Simulation summary

| Compound | Symmetry | Method | Average volume per atom [Å³/atom] |
|---|---|---|---|
| CsSrICl2 | P4mm | PET-OMat-S+D3(BJ) (machine-learned potential) | 42.0 |